First-principles data

Ni5S8 in C2/m, +1% (001) biaxial strain / GGA-PBE / unit-cell parameter a 10.22 Å / lattice constant b 6.847 Å / unit-cell edge length c 7.653 Å / crystal density 4.461 g/cm³ / average nearest-neighbor distance ⟨d_NN⟩ 2.270 Å / d_min(Ni–first shell) 2.217 Å
CoAsO3 in R3c, +2% (0001) biaxial strain / GGA-PBEsol / unit-cell parameter a 5.349 Å / unit-cell edge length c 12.84 Å / crystal density 5.697 g/cm³ / average nearest-neighbor distance ⟨d_NN⟩ 1.922 Å / d_min(O–first shell) 1.919 Å / largest O–ligand distance in the first coordination shell 1.953 Å